amorphous oxide of In and Ga in the atomic ratio 1:1, O atom (neighbours Ga at 1.83 Å (which has 4 O), In at 2.08 Å (5 O), In at 2.22 Å (6 O)), pristine structure from quench run 5, 1 eV line broadening, absolute energy scale set by the measured peak of ZnO | r2SCAN with half a core hole (remark: such values missed their lab check; a learned potential made the glass) | O K-edge XAS peak position (5th of 5 peaks): 542.8 eV
amorphous oxide of Ga and Zn in the atomic ratio 1:2, O atom (neighbours Ga at 1.77 Å (which has 3 O), Zn at 1.98 Å (4 O), Zn at 2.04 Å (4 O); 3.35 Å from the defect) at an O vacancy (charge +2; the missing O was bonded to 1 Ga and 2 Zn; nearest metals Zn at 1.7 Å, Ga at 2.6 Å, Zn at 3.1 Å, Zn at 3.2 Å and Ga at 3.3 Å), 1 eV broadening applied, energy calibrant: measured ZnO peak | LAK with a full core hole on r2SCAN geometries (remark: such values missed their lab check; a learned potential made the glass) | O K-edge XAS peak position (5th of 5 peaks): 545.3 eV